At the r2SCAN with HSE06 band edges level, the PdTe2/GaN (0001) interface (remark: this method failed its lab check) shows a Schottky barrier to the conduction band of 0.16 eV and a Schottky barrier to the valence band of 3.00 eV.
According to r2SCAN+rVV10, C15 HfMo2 (111) on a cubic Mg2Ge (111) substrate has a shortest distance across the interface of 2.64 Å and an interfacial dipole shift of 2.08 eV.
At the DFT-r2SCAN level, Sn in place of Ge or Si at the interface of C49-TiSi2(010) on Si0.5Ge0.5(001) (1.62×10¹⁴ per cm²) (remark: an idealized interface; this method failed its lab check) shows a ΔE (Si-substitutional, 1st atomic layer of C49-TiSi2, vs. main interface site) of 0.09 eV and an energy cost of moving the impurity from the main interface site to a substitutional Si site in the bulk of C49-TiSi2 of 1.40 eV.
According to r2SCAN+rVV10 with HSE06 band edges, the tetragonal AlInP2 (100) [zincblende (110)]/tetragonal InGaAs2 (100) [zincblende (110)] heterojunction, coincidence cell 2 (remark: not checked against measurements) has a valence band step from InGaAs2 to AlInP2 of -0.89 eV and a conduction band step from InGaAs2 to AlInP2 of 0.73 eV.
According to r2SCAN+rVV10 with HSE06 band edges, P6/mmm TaB2(0001) on R3m InSe(0001) (remark: this method failed a lab check: a barrier's change between two metals on one substrate) has a Schottky barrier to the conduction band of 0.57 eV and a Schottky barrier to the valence band of 0.55 eV.
At the r2SCAN+rVV10 level, cubic CdS (111)A on a tetragonal CdAs2 (100) substrate shows a W_sep of 0.70 J m⁻², a shortest distance across the interface of 2.29 Å and an interfacial dipole shift of 0.44 eV.
At the r2SCAN with HSE06 band edges level, the CaSi2/O-terminated diamond (111) interface (remark: this method failed its lab check) shows a Schottky barrier to the conduction band of 2.47 eV and a Schottky barrier to the valence band of 2.83 eV.
At the r2SCAN+rVV10 level, P-4m2 InGaP2(100) [zincblende (110)] on C2/m Ga2O3(100) shows a W_sep of 0.57 J m⁻², a shortest distance across the interface of 2.29 Å and an interfacial dipole shift of -0.10 eV.
At the a dielectric-dependent hybrid+SOC level, the interface of Sr0.5Pb0.5Zr0.5Sn0.5O3 with La0.5Bi0.5Sc0.5In0.5O3 grown on KTaO3(001) shows a valence band step from La0.5Bi0.5Sc0.5In0.5O3 to Sr0.5Pb0.5Zr0.5Sn0.5O3 of -0.231 eV, a calculated band gap of Sr0.5Pb0.5Zr0.5Sn0.5O3 of 4.127 eV and a calculated band gap of La0.5Bi0.5Sc0.5In0.5O3 of 4.046 eV.
According to r2SCAN with HSE06 band edges, W5Si3 on diamond(110) (remark: this method failed its lab check) has a Schottky barrier to the conduction band of 4.43 eV and a Schottky barrier to the valence band of 0.87 eV.
At the r2SCAN+rVV10 level, zircon-type ScPO4 (100) covered by Ir (111) (remark: this method failed a lab check: a work of adhesion's change between two substrates) shows a W_sep of 0.68 J m⁻², an interfacial work of adhesion (bounded above by 2γ of the metal) of 0.68 J m⁻² and an angle of contact of 140 °.
At the a dielectric-dependent hybrid+SOC level, the interface of β-In0.5Al1.5O3 with β-Ga2O3 grown on β-Ga2O3(−201) (remark: this method failed a lab check: barrier for holes) shows a valence band step from β-Ga2O3 to β-In0.5Al1.5O3 of -0.047 eV.